* InGaZnO4 (R3m) with Tl on 11.1% of the In sites (1.4×10²¹ cm⁻³), crystal with Ga and Zn in separate layers, periodic array of neutral dopants, at the undoped r2SCAN lattice, no spin-orbit coupling: HSE06 on r²SCAN geometries (remark: not checked against measurements) number of free charge carriers in the host bands per impurity atom 0.00, calculated bandgap of the undoped material 2.995 eV, calculated eigenvalue gap between occupied and empty bands of the doped system on the k-mesh used 2.854 eV
* C2/m β-Ga₂O₃ with 8.33% Tl-for-Ga substitution (3.2×10²¹ dopants per cm³), periodic neutral impurity centers of C_1h symmetry, 6 O in the first coordination shell, pristine r2SCAN lattice vectors, non-SOC calculation: LAK on r²SCAN geometries (remark: not checked against measurements) number of free charge carriers in the host bands per impurity atom 0.00